First-principles data

Formula; Symmetry; Theory; Result
hexagonal LiSnAs; P63mc; r²SCAN+rVV10; total magnetic moment per atom 0.0 μB per atom
monoclinic HgZn2Se3; Cc; strained cells' stresses (r²SCAN+rVV10); longitudinal modulus M passed to AMSET 93 GPa
rhombohedral KBaYB6O12; R3; r²SCAN with the gap of HSE06, with independent particles; "largest principal value of the long-wavelength refractive index n∞ 1.65; effective single-oscillator energy 13.0 eV"
tetragonal ordered AlAs0.5P0.5; P-4m2; r²SCAN+rVV10; enthalpy of formation -0.7 eV atom⁻¹